| Crystal | System | Functional | Remark | Energy of the transition state with respect to the neutral site plus free NH<sub>3</sub> [eV] |
|---|---|---|---|---|
| V_O defect in the interface region of GeO<sub>2</sub> on Ge(001) | 0.6 Å into the amorphous GeO2 from interface 1, total charge 0, reaction: among the atoms of Ge-Ge + NH3, a step that breaks N-H and forms Ge-H | RPBE | one path at one site in one model; a more direct path may be much lower; an end point may not be fully relaxed; not checked against measurements | 0.68 |